formula & space group & system & theory & remark & result \\
\hline
S1 Se1 Sn4 Te2 & No. 6 & - & LDA & doubtful & electron effective mass 0.11 electron masses \\
Sc2In3AlN6 & Pm & +1% uniaxial strain along [100] & PBEsol & - & electron effective mass 0.36 electron masses \\
Mo3 Se8 W1 & No. 44 & - & rev-vdW-DF2 & - & density 7.439 g/cm³; mean distance to the nearest neighbour 2.541 Å; lattice constant a 3.303 Å; lattice constant b 26.07 Å; lattice constant c 5.721 Å; mean distance from the Se site to its 3 nearest neighbours 2.541 Å \\
CoNi3Si8 & C2/m & -1% biaxial strain in the (100) plane & PBEsol & - & lattice constant a 12.64 Å; lattice constant b 3.755 Å; lattice constant c 6.480 Å; density 5.042 g/cm³; mean distance to the nearest neighbour 2.294 Å; shortest distance from Ni to its first shell of neighbours 2.303 Å \\